Q: What does r2SCAN give for MoGa2As4 [P-6m2, #187]?
A: The largest atomic moment is 0.64 μB, the magnetisation is 0.00 T and the lead of parallel spins over the best other order is -11 meV per magnetic atom.

Task: estimate the r2SCAN result for BaVSe4 [P1, #1] (remark: the magnetic order is undecided).
Answer: largest atomic moment 1.31 μB and magnetisation 0.00 T

Q: What does r²SCAN+U give for Ti3SiO6 [P212121, #19]?
A: The calculated least direct gap is 1.51 eV.

Task: estimate the AMSET (on r²SCAN's bands) result for Cs3BiTe3 [P213, #198] (light: 520, lifetime: 1, gap: HSE06, bands: semilocal).
Answer: mobility of electrons in the cell 1.0 cm²/(V s) and mobility of holes in the cell 1.2 cm²/(V s)

Task: estimate the r2SCAN result for CoTi2WN5 [Cmc21].
Answer: energy of formation -0.92 eV/atom

Q: What does r2SCAN give for CuGa3O5 [Pnma, #62]?
A: The net moment is 0.00 μB/atom.

Task: estimate the r2SCAN result for BaPt5In2 [Imm2].
Answer: energy of formation -0.67 eV/atom

Q: What does r2SCAN give for Ba2NiAs2 [C2/m, #12]?
A: The volume is 29.4 Å³/atom.

Task: estimate the r2SCAN result for Sr12Co5MnGa6As6O18 [C222, #21].
Answer: calculated band gap 0.00 eV

Q: What does r²SCAN+U give for CuCrTiO4 [Cm, #8]?
A: The largest atomic moment is 2.42 μB, the magnetisation is 0.00 T and the lead of parallel spins over the best other order is -26 meV per magnetic atom.

Q: What does r2SCAN give for ZrTi3TaN5 [R3m, #160]?
A: The calculated band gap is 0.00 eV.

Task: estimate the r2SCAN result for ZnAlGeN3 [I-42d, #122].
Answer: volume 11.0 Å³/atom

Task: estimate the r2SCAN result for BaTi2Bi2 (1 0 4) [I4/mmm, #139].
Answer: surface energy 0.67 J/m2

Task: estimate the r2SCAN result for BeB2O4 [I4cm].
Answer: volume 12.5 Å³/atom

Q: What does r2SCAN give for DyMo4Fe8 (2 1 1) [I4/mmm, #139]?
A: The surface energy is 2.54 J/m2.

Q: What does r2SCAN give for BaCrS2 [P4/nmm, #129] (remark: the magnetic order is undecided)?
A: The net moment is 0.00 μB/atom.